Simulation summary

compound	symmetry	case	method	remark	result
gallium(III) nitride (GaN)	-	Pd_Ga, charge 0, spin 3/2, about C3v symmetry, nucleus: Ga with 4 N at 1.93 to 1.95 Å, 3.2 Å from the atom with the most spin, mean of 3 alike	HSE06	the sign means little, as η is near 1	⁶⁹Ga quadrupole coupling constant 4.45 MHz; EFG asymmetry parameter η 0.95
β-gallium(III) oxide	-	Li_Ga-Si_Ga pair, charge +1, spin 1, on the Ga site with 4 O at a mean 1.84 Å and the Ga site with 4 O at a mean 1.84 Å, about C1 symmetry, nucleus: Ga with 6 O at 1.91 to 2.09 Å, 2.0 Å from the atom with the most spin	r²SCAN on HSE06 geometries	the sign means little, as η is near 1	⁶⁹Ga quadrupole coupling constant -17.3 MHz
magnesia (MgO)	-	Ga_Mg-N_O pair, charge +1, spin 1/2, about C2v symmetry, nucleus: Ga with 1 N at 1.99 Å and 5 O at 2.02 to 2.06 Å, part of the defect, 1.99 Å from the atom with the most spin	HSE06	-	⁶⁹Ga quadrupole coupling constant -23.3 MHz; EFG asymmetry parameter η 0.08; net spin within the atom's Voronoi cell -0.006 electrons; PAW-sphere s spin population of the atom -0.006 electrons; spin-up minus spin-down p occupation in the atom's PAW sphere -0.008 electrons; d-projected spin magnetization within the atom's PAW sphere 0.002 electrons
IGZO (InGaZnO4)	P2/m	N_O-V_In pair, Ga and Zn ordered in rows, charge -1, spin 1/2, on the In site with 6 O at a mean 2.19 Å and the O site with 1 Ga and 3 In at a mean 2.15 Å, about C1 symmetry, nucleus: Ga with 4 O at 1.83 to 2.09 Å and 1 N at 2.00 Å, 2.0 Å from the atom with the most spin	DD-PBE0 on HSE06 geometries	this charge is never the stable one	⁶⁹Ga quadrupole coupling constant -21.9 MHz; net spin within the atom's Voronoi cell 0.000 electrons